Calculated properties

Q: What does the study of doping limits (r²SCAN+rVV10, against HSE06's band edges) give for spinel Y2CdSe4 (Fd-3m)?
A: The n-type Fermi-level limit below EC is -0.81 eV and the p-type pinning energy relative to the VBM is 0.37 eV.

Q: What does r2SCAN meta-GGA give for the (11-20) surface of Zr5Pb3 (P63/mcm)?
A: The work function φ is 4.38 eV.